Calculated properties

PBE predicts that Ca2Ni7B3 (space group P6/mmm) has a volume of 12 Å3/atom.
PBE gives La3Si2N3O4 (space group Immm) a computed band-gap energy of 1.0 eV.